Computed values

crystal & space group & case & functional & electron work function [eV] \\
\hline
(201) YNi2Si surface & Pnma & NSP calculation & DFT (PBEsol) & 3.79 \\
(301) YSi3 surface & I4/mmm & - & DFT (r2SCAN) & 3.95 \\
(001) SrIr4Ge6 surface & I-42m & - & DFT (r2SCAN) & 4.59 \\
(10-12) Ti2GaN surface & P6_3/mmc & - & DFT (r2SCAN) & 3.56 \\
(0001) Na6CuGe2 surface & R-3m & - & DFT (r2SCAN) & 2.14 \\
(11-1) Ba2Pd9Sb3 surface & C2/c & - & DFT (r2SCAN) & 3.15 \\
(0001) TlZrTe2 surface & P-3m1 & - & DFT (r2SCAN) & 2.95 \\
(101) Ta5Ga3 surface & I4/mcm & - & DFT (r2SCAN) & 4.26 \\
(110) Zr2Ni3 surface & Cmcm & NSP calculation & DFT (r2SCAN) & 3.51 \\
(110) Nb3Al2N surface & P4_132 & - & DFT (r2SCAN) & 4.08 \\
Ta2NbRe & Fm-3m & (210) surface & DFT (r2SCAN) & 4.07 \\
Ru2B3 & P63/mmc & (11-28) surface & DFT (r2SCAN) & 4.54 \\